- HgTl3Bi in I4mm: r2SCAN+rVV10 calculated density 11.71 g/cc, energy relative to competing phases 17 meV per atom, E_coh per atom 2.09 eV/atom, DOS at the Fermi level 0.42 per eV per atom
- YZrCN in P4/mmm: r2SCAN calculated density 6.18 g/cc, E_coh per atom 6.93 eV/atom, DOS at the Fermi level 0.071 per eV per atom
- Ag2HgGeSe4 in Pmn21: r2SCAN+D4 calculated density 6.38 g/cc, energy relative to competing phases 9 meV per atom
- Ta4NiGe in I422: r2SCAN calculated density 14.70 g/cc, E_coh per atom 7.09 eV/atom, DOS at the Fermi level 0.472 per eV per atom
- Li3Ge4Br11 in P-1: r2SCAN+rVV10 calculated density 3.98 g/cc, energy relative to competing phases 23 meV per atom, E_coh per atom 3.01 eV/atom
- Pb2GeCl6 in P21/c: r2SCAN+rVV10 calculated density 5.01 g/cc, energy relative to competing phases 29 meV per atom, E_coh per atom 3.28 eV/atom
- Cs2K2CdP2 in R-3m: r2SCAN+rVV10 calculated density 3.07 g/cc, energy relative to competing phases 8 meV per atom, E_coh per atom 2.15 eV/atom
- AlSn2TaO8 in P2: r2SCAN calculated density 7.24 g/cc, energy relative to competing phases 46 meV per atom, E_coh per atom 5.89 eV/atom
- KFe2AsSe in Amm2: r2SCAN calculated density 4.67 g/cc, E_coh per atom 3.69 eV/atom
- orthorhombic MgSnN2: r2SCAN calculated density 5.10 g/cc, energy relative to competing phases -111 meV per atom, E_coh per atom 4.14 eV/atom
- KAgRe2O8 in I-4: r2SCAN+rVV10 calculated density 6.07 g/cc, energy relative to competing phases 13 meV per atom, E_coh per atom 5.30 eV/atom
- Nb2CCl2 MXene in P-3m1: r2SCAN+rVV10 calculated density 5.39 g/cc, E_coh per atom 5.92 eV/atom, DOS at the Fermi level 0.321 per eV per atom